{"formula": "Zr2PbSnO6", "sg": "Pmm2, no. 25", "xc": "DFT (LDA)", "computed minimum direct band gap [eV]": 1.689}